Calculated properties

HfSe₃, 2D slab, keeping the HfTe₃ lattice | DFT-PBEsol | theoretical direct band gap: 0.704 eV
ZrMo₃Te₈ [Pm, No. 6], under uniaxial strain of +2.4% in the [001] direction | rVV10 | unit cell dimension a: 6.616 angstrom | length of lattice vector b: 3.564 angstrom | lattice parameter c: 14.07 angstrom | calculated density: 7.025 g/cm3 | average nearest-neighbor distance: 2.808 angstrom | minimum first-shell distance around Mo: 2.742 angstrom